1. an O vacancy holding one H in amorphous In-Ga-Zn oxide (In:Ga:Zn = 3:2:1), charge +1, with H bonded to In at 1.80 Å, In at 2.36 Å, and 2.55 Å from the nearest O: r2SCAN meta-GGA (remark: a learned potential made the glass; this method's wavenumbers just missed their lab check) highest harmonic wavenumber of H 1513 cm-1, Bader charge of H -0.46 e
2. H_O in a-InZnO (In:Zn = 1:5), charge: -1, H–Zn bond: 1.74 Å, H–In bond: 2.27 Å, nearest O to H: 2.75 Å: r2SCAN meta-GGA (remark: a learned potential made the glass; this method's wavenumbers just missed their lab check) highest harmonic wavenumber of H 1044 cm-1, Bader charge of H -0.50 e
3. an O vacancy holding one H in amorphous In-Ga-Zn oxide (In:Ga:Zn = 2:1:1), charge -1, with H bonded to Zn at 1.80 Å, In at 1.98 Å, Zn at 2.07 Å, Zn at 2.17 Å, and 2.40 Å from the nearest O: r2SCAN meta-GGA (remark: a learned potential made the glass; this method's wavenumbers just missed their lab check) highest harmonic wavenumber of H 1184 cm-1, Bader charge of H -0.49 e
4. oxygen vacancy occupied by one hydrogen atom in low-density amorphous InGaZnO4 (ρ = 4.75 g/cm³), charge state -1, H bonded to Zn (1.55 Å), closest O 2.53 Å away from H: r2SCAN meta-GGA (remark: a learned potential made the glass; this method's wavenumbers just missed their lab check) highest harmonic wavenumber of H 1824 cm-1, Bader charge of H -0.39 e
5. H interstitial in amorphous In-Zn-O (In:Zn = 1:3), charge state -1, H bonded to two Zn atoms (1.63 and 1.73 Å), closest O 2.50 Å away from H: r2SCAN meta-GGA (remark: a learned potential made the glass; this method's wavenumbers just missed their lab check) highest harmonic wavenumber of H 1601 cm-1, Bader charge of H -0.43 e
6. H interstitial in amorphous Ga-Zn-O (Ga:Zn = 1:2), charge state -1, H bonded to two Zn atoms (1.60 and 1.76 Å), closest O 2.60 Å away from H: r2SCAN meta-GGA (remark: a learned potential made the glass; this method's wavenumbers just missed their lab check) highest harmonic wavenumber of H 1613 cm-1, Bader charge of H -0.39 e
7. interstitial H in amorphous In-Zn oxide (In:Zn = 1:1), charge -1, with H bonded to Zn at 1.69 Å, In at 1.84 Å, and 2.45 Å from the nearest O: r2SCAN meta-GGA (remark: a learned potential made the glass; this method's wavenumbers just missed their lab check) highest harmonic wavenumber of H 1746 cm-1, Bader charge of H -0.45 e
8. H interstitial in amorphous Ga-Zn-O (Ga:Zn = 1:5), charge state -1, H bonded to two Zn atoms (1.66 and 1.68 Å), closest O 2.61 Å away from H: r2SCAN meta-GGA (remark: a learned potential made the glass; this method's wavenumbers just missed their lab check) highest harmonic wavenumber of H 1388 cm-1, Bader charge of H -0.40 e
9. an O vacancy holding one H in amorphous In-W oxide (In:W = 14:1), charge +1, with H bonded to In at 1.98 Å, In at 2.08 Å, In at 2.15 Å, and 2.54 Å from the nearest O: r2SCAN meta-GGA (remark: a learned potential made the glass; this method's wavenumbers just missed their lab check) highest harmonic wavenumber of H 1237 cm-1, Bader charge of H -0.50 e
10. V_O containing one H in amorphous In_4Ga_2Zn_3O_x, net charge +1, bond lengths: H-Zn 1.82/1.82 Å, H-In 2.13 Å, closest H-O contact: 2.67 Å: r2SCAN meta-GGA (remark: a learned potential made the glass; this method's wavenumbers just missed their lab check) highest harmonic wavenumber of H 1139 cm-1, Bader charge of H -0.49 e
11. H_O in a-GaZnO (Ga:Zn = 5:1), charge state -1, H bonded to two Ga atoms (1.55 and 1.86 Å), closest O 2.42 Å away from H: r2SCAN meta-GGA (remark: a learned potential made the glass; this method's wavenumbers just missed their lab check) highest harmonic wavenumber of H 2076 cm-1, Bader charge of H -0.46 e
12. one H trapped in an O vacancy in amorphous In2O3, charge state +1, H bonded to two In atoms (1.78 and 2.25 Å), closest O 2.52 Å away from H: r2SCAN meta-GGA (remark: a learned potential made the glass; this method's wavenumbers just missed their lab check) highest harmonic wavenumber of H 1534 cm-1, Bader charge of H -0.37 e
13. an O vacancy holding one H in amorphous In-Ga-Zn oxide (In:Ga:Zn = 3:1:2), charge +1, with H bonded to Zn at 1.66 Å, In at 2.02 Å, and 2.58 Å from the nearest O: r2SCAN meta-GGA (remark: a learned potential made the glass; this method's wavenumbers just missed their lab check) highest harmonic wavenumber of H 1526 cm-1, Bader charge of H -0.48 e
14. H_O in a-InZnO (In:Zn = 2:1), charge state +1, H bonded to two In atoms (1.80 and 1.87 Å), closest O 2.81 Å away from H: r2SCAN meta-GGA (remark: a learned potential made the glass; this method's wavenumbers just missed their lab check) highest harmonic wavenumber of H 1813 cm-1, Bader charge of H -0.44 e
15. an O vacancy holding one H in amorphous Ga2O3, charge +1, with H bonded to Ga at 1.68 Å, Ga at 1.71 Å, and 2.48 Å from the nearest O: r2SCAN meta-GGA (remark: a learned potential made the glass; this method's wavenumbers just missed their lab check) highest harmonic wavenumber of H 1690 cm-1, Bader charge of H -0.49 e
16. H_O in a-InGaO (In:Ga = 1:1), charge state +1, H bonded to two In atoms (1.88 and 2.00 Å), closest O 2.58 Å away from H: r2SCAN meta-GGA (remark: a learned potential made the glass; this method's wavenumbers just missed their lab check) highest harmonic wavenumber of H 1273 cm-1, Bader charge of H -0.42 e
17. H_i defect in amorphous In-Ga-Zn oxide, cation ratio In:Ga:Zn = 2:3:1, charge: -1, H–Ga bond: 1.87 Å, H–In bond: 1.95 Å, nearest O to H: 2.40 Å: r2SCAN meta-GGA (remark: a learned potential made the glass; this method's wavenumbers just missed their lab check) highest harmonic wavenumber of H 1245 cm-1, Bader charge of H -0.50 e
18. H_O in a-InGaO (In:Ga = 1:2), charge state +1, H bonded to Ga (1.56 Å), closest O 2.69 Å away from H: r2SCAN meta-GGA (remark: a learned potential made the glass; this method's wavenumbers just missed their lab check) highest harmonic wavenumber of H 1883 cm-1, Bader charge of H -0.39 e
19. H_i defect in amorphous In-Ga-Zn oxide, cation ratio In:Ga:Zn = 1:3:2, charge: -1, H–Zn bond: 1.78 Å, H–In bond: 1.91 Å, nearest O to H: 2.45 Å: r2SCAN meta-GGA (remark: a learned potential made the glass; this method's wavenumbers just missed their lab check) highest harmonic wavenumber of H 1348 cm-1, Bader charge of H -0.47 e
20. V_O containing one H in amorphous In_3Ga_1Zn_1O_x, q = +1, H bound to 3 In at 1.91/1.98/2.38 Å, closest H···O contact 2.73 Å: r2SCAN meta-GGA (remark: a learned potential made the glass; this method's wavenumbers just missed their lab check) highest harmonic wavenumber of H 1426 cm-1, Bader charge of H -0.49 e
21. an O vacancy holding one H in amorphous In-Ga oxide (In:Ga = 1:5), charge -1, with H bonded to Ga at 1.62 Å, Ga at 1.80 Å, and 2.56 Å from the nearest O: r2SCAN meta-GGA (remark: a learned potential made the glass; this method's wavenumbers just missed their lab check) highest harmonic wavenumber of H 1792 cm-1, Bader charge of H -0.45 e
22. V_O containing one H in amorphous In_1Ga_1Zn_2O_x, charge: +1, H–Ga bond: 1.63 Å, H–Zn bond: 1.92 Å, nearest O to H: 2.82 Å: r2SCAN meta-GGA (remark: a learned potential made the glass; this method's wavenumbers just missed their lab check) highest harmonic wavenumber of H 1626 cm-1, Bader charge of H -0.45 e
23. H_i defect in amorphous In-Ga-Zn oxide, cation ratio In:Ga:Zn = 1:4:1, charge state -1, H bonded to Ga (1.56 Å), closest O 2.58 Å away from H: r2SCAN meta-GGA (remark: a learned potential made the glass; this method's wavenumbers just missed their lab check) highest harmonic wavenumber of H 1926 cm-1, Bader charge of H -0.40 e
24. H_O in a-GaZnO (Ga:Zn = 1:1), charge state -1, H bonded to two Ga atoms (1.59 and 1.86 Å), closest O 2.41 Å away from H: r2SCAN meta-GGA (remark: a learned potential made the glass; this method's wavenumbers just missed their lab check) highest harmonic wavenumber of H 1866 cm-1, Bader charge of H -0.46 e
25. H interstitial in amorphous In-Ga-O (In:Ga = 2:1), charge state -1, H bonded to two In atoms (1.83 and 2.42 Å), closest O 2.45 Å away from H: r2SCAN meta-GGA (remark: a learned potential made the glass; this method's wavenumbers just missed their lab check) highest harmonic wavenumber of H 1386 cm-1, Bader charge of H -0.43 e
26. H interstitial in amorphous In-Zn-O (In:Zn = 1:2), defect charge -1, H lying 2.41 Å from the closest O and bound to Zn at 1.83 Å and to In at 1.89 and 2.28 Å: r2SCAN meta-GGA (remark: a learned potential made the glass; this method's wavenumbers just missed their lab check) highest harmonic wavenumber of H 1352 cm-1, Bader charge of H -0.47 e
27. V_O containing one H in amorphous In_1Ga_1Zn_4O_x, q = +1, H bound to 3 Zn at 1.76/1.83/1.93 Å, closest H···O contact 2.64 Å: r2SCAN meta-GGA (remark: a learned potential made the glass; this method's wavenumbers just missed their lab check) highest harmonic wavenumber of H 1320 cm-1, Bader charge of H -0.48 e
28. H_i defect in amorphous In-Ga-Zn oxide, cation ratio In:Ga:Zn = 1:3:6, charge: -1, H–In bond: 1.82 Å, H–Zn bond: 1.90 Å, nearest O to H: 2.47 Å: r2SCAN meta-GGA (remark: a learned potential made the glass; this method's wavenumbers just missed their lab check) highest harmonic wavenumber of H 1569 cm-1, Bader charge of H -0.45 e
29. an O vacancy holding one H in amorphous In-Zn oxide (In:Zn = 5:1), charge +1, with H bonded to In at 1.89 Å, In at 1.98 Å, In at 2.00 Å, and 2.39 Å from the nearest O: r2SCAN meta-GGA (remark: a learned potential made the glass; this method's wavenumbers just missed their lab check) highest harmonic wavenumber of H 1475 cm-1, Bader charge of H -0.48 e
30. H_i defect in amorphous In-Ga-Zn oxide, cation ratio In:Ga:Zn = 1:2:1, charge state -1, H bonded to two Zn atoms (1.60 and 1.77 Å), closest O 2.62 Å away from H: r2SCAN meta-GGA (remark: a learned potential made the glass; this method's wavenumbers just missed their lab check) highest harmonic wavenumber of H 1732 cm-1, Bader charge of H -0.44 e
31. H interstitial in amorphous Ga-Zn-O (Ga:Zn = 2:1), q = -1, H bound to 3 Zn at 1.72/1.81/1.92 Å, closest H···O contact 2.60 Å: r2SCAN meta-GGA (remark: a learned potential made the glass; this method's wavenumbers just missed their lab check) highest harmonic wavenumber of H 1438 cm-1, Bader charge of H -0.46 e
32. interstitial H in amorphous In-Ga-Zn oxide (In:Ga:Zn = 4:1:1), charge -1, with H bonded to In at 1.89 Å, Zn at 2.01 Å, In at 2.04 Å, and 2.52 Å from the nearest O: r2SCAN meta-GGA (remark: a learned potential made the glass; this method's wavenumbers just missed their lab check) highest harmonic wavenumber of H 1328 cm-1, Bader charge of H -0.45 e